Calculated properties

Crystal; Symmetry; Case; Theory; Remark; Calculated bandgap [eV]
TmPdGa2; Cmcm, orthorhombic; -; DFT-r2SCAN; 4f levels left out; 0.0
Hg2CdZnS4; I-42m; -; DD-r2SCANH with spin-orbit coupling; -; 1.6
KSn3As3; Pnma, orthorhombic; start: r²SCAN; GW (G₀W₀@r2SCAN); -; 1.0
V2Pt3; Immm, orthorhombic; -; DFT-r2SCAN; -; 0.0